Crystal  Space group  Functional  Net moment [μB per atom]  experiment
CuMgAs2O7  P21/c, no. 14  r2SCAN  0.00  -
HgPuO4  P21/c, no. 14  r2SCAN  0.33  -
FeNi3Pd4  C2/m, no. 12  r2SCAN  0.89  -
Na2LiNp3S6  C2/m  r2SCAN  0.00  -
NaReH2Cl8  P-1  r2SCAN+rVV10  0.00  -
Ce2Ni12As7  P-6, no. 174  r2SCAN  0.09  -
NiPtF6  P-31c  r2SCAN+U  0.25  NiPtF6 (LiSbF6 type, R-3): saturation moment per atom 0.136 μB (4.2 K, magnetization vs 1/H)
MnH2C6O4S  C2/c, no. 15  r2SCAN+rVV10  0.00  -
Rb2CaPaTe4  P2/m, no. 10  r2SCAN+rVV10  0.00  -
SrMg2MnSe4  Cmcm, no. 63  r2SCAN  0.00  -
Na2Sc2PaS6  C2/m  r2SCAN  0.09  -
Hf6CoRu5  Immm, no. 71  r2SCAN  0.00  -
CePdHg  P-62m, no. 189  r2SCAN  0.00  -
PdAsO4  C2/c, no. 15  r2SCAN  0.00  -
molybdenum pentafluoride  C2/c, no. 15  r2SCAN+U+rVV10  0.17  -
Ba3Cr2S6  R-3c, no. 167  r2SCAN  0.00  -
Y6Fe2Bi  Immm, no. 71  r2SCAN  0.21  -
ZnMnIn4Se8  P-4, no. 81  r2SCAN+rVV10  0.00  -
Ba4Cu  Cmce, no. 64  r2SCAN+rVV10  0.11  -
CuPdS6  P-1, no. 2  r2SCAN+rVV10  0.00  -
Sr2AcUO6  P21/c, no. 14  r2SCAN+U  0.10  -
Hf3Co2  C2/m  r2SCAN  0.06  -
Y6IrO12  R-3  r2SCAN  0.00  -
Ti13Ir8Al9  R3m, no. 160  r2SCAN  0.03  -